We ran r2SCAN meta-GGA on Al on B's site next to C on N's site in h-BN (P63/mmc) (at the measured lattice, charge +1, atom: B with 2 N at 1.42 to 1.45 Å and 1 C at 1.50 Å, 1.5 Å from the defect) and found that its ground-state Bader charge of B is 2.14 e and its change in B Bader charge relative to the perfect crystal is -0.08 e.